Simulation summary

We ran HSE06 hybrid DFT on Pt$_{2}$NiGa [No. 123] (+2.25% shear strain between [001] and [100]) and found that its shear stress is 2.107 GPa.